Calculated properties

When RbVI3 (P6_3cm, hexagonal) is calculated with r2SCAN+U+rVV10, the formation energy is -1.15 eV per atom.
When Nb2V3Mo6 (C2/m, monoclinic) is calculated with DFT (r2SCAN), the permittivity at 633 nm (ε1) is -3.3 and the permittivity at 633 nm (ε2) is 29.
When Pb2Cu(OH)2Cl3 (I4_1/acd, tetragonal) is calculated with r2SCAN shifted to the HSE06 gap+SOC, the refractive index at long wavelengths is 2.05, the electronic permittivity is 4.20, the refractive index at 589 nm is 2.13, the birefringence at long wavelengths is 0.008, the birefringence at 589 nm is 0.012 and the Abbe number is 17.
When Cu3Nb2O8 (P-1, triclinic) is calculated with DFT (r2SCAN), the shear modulus is 53.9 GPa, the Young's modulus is 140 GPa, the Poisson ratio is 0.30, the density is 5.59 g/cm³, the hydrostatic bulk modulus is 97.5 GPa and the universal anisotropy index is 1.7.